Simulation summary

rev-vdW-DF2 predicts that AlNiTe2Br2 [P-1] (remark: doubtful: the cell and its end members may not have kept one structure) has an enthalpy of mixing ΔH_mix from the C2/m end members NiTeBr and AlTeBr of 18.21 meV atom⁻¹.